Simulation summary

| Compound | Case | Theory | Remark | Average Bader charge on the cations of cation plane 7, counting from the surface of higher vacuum energy [e] | Average Bader charge on the cations of cation plane 8, counting from the surface of higher vacuum energy [e] |
|---|---|---|---|---|---|
| a free-standing (112) film of 8 cation layers cut from tetragonal (P42/nmc) HfO2 | indexed on a 3.6 × 3.6 × 5.2 Å cell, with 3 × (O replaced by 2 F) on each face per 36 Å² cell | r2SCAN+rVV10 | not checked against measurements; it may have no barrier to the lower form; only metastable | 2.68 | 2.73 |
| M-phase (P21/c) Hf0.5Zr0.5O2 (011) film with 8 layers of metal ions and vacuum on both sides | Hf and Zr occupying alternate planes, O adatoms in a peroxide configuration, 1 per side per 38 Å² surface cell | r2SCAN+rVV10 | not checked against measurements | 2.65 | 2.60 |